First-principles data

Formula & Space group & Case & Theory & Remark & Result \\
\hline
sodium stannate & C2/c, no. 15 & neutral O-site vacancy & DFT-HSE06 & - & vacancy-induced change in total magnetic moment 0.00 μ_B \\
LiGeSbSe$_3$ & P2$_1$, no. 4 & - & r²SCAN+rVV10 & - & cell volume per atom 23.3 Å^3/atom \\
(2 1 0)-oriented Ti$_4$BaO$_6$ surface & P4/mmm, no. 123 & - & r²SCAN+U & - & H adsorption energy at an anion site 0.18 eV \\
Zn$_{11}$Mn$_3$ & Cmmm, no. 65 & - & DFT-r2SCAN & - & cell volume per atom 13.9 Å^3/atom \\
(11-20)-oriented GaNi$_3$Nb$_2$ surface & P6$_3$/mmc, no. 194 & - & DFT-r2SCAN & on (11−20), next to Nb and Ni & r²SCAN co-adsorption energy of adjacent H$_2$S fragments -2.67 eV \\
Ga4SbAs3 & P-43m & Ge on Ga's site & a hydrogen-like model (on r²SCAN+rVV10's band mass) & a hydrogen-like estimate & HSE06 donor charge transition level below the conduction band minimum 0.01 eV; deepest defect energy level above the VBM or below the CBM, whichever is closer (DFT-HSE06) 0.01 eV \\
Al$_4$CdAs$_4$Se & R3m, no. 160 & - & DFT-HSE06 & - & theoretical smallest valence-to-conduction band separation at the same k-point 2.34 eV; volumetric mass density 4.16 g/cc; E$_{compound}$ − E$_{competing}$ phases 13 meV/atom \\
Zn$_4$Cu$_7$Ge & P-1, no. 2 & - & DFT-r2SCAN & - & formation enthalpy -0.04 eV atom⁻¹ \\